DFT results

[ωB97X-V] reactant complex of the gas-phase ligand exchange MoO2(acac)2 + BCl3 → MoO2(acac)Cl + BCl2OC(CH3)(CHC(CH3)(O)), singlet; acac: acetylacetonate: length of the additional O-B bond between the two reactants = 1.51 Å, Mayer bond order of the additional O–B bond between the two reactants = 0.77, Hirshfeld group charge Q of the atoms originating from the first reactant = 0.46 e